| compound | space group | method | conduction-band effective mass [mₑ] |
|---|---|---|---|
| Cs2CaZn2Se3S | Cm | rev-vdW-DF2 | 0.23 |
| Ba₂ScAsS₂O₄ | #139 | r²SCAN | 0.54 |
| Rb₅AuO₂Te | #123 | r²SCAN | 0.95 |
| Mg₄SnSiO₈ | #216 | LDA | 0.34 |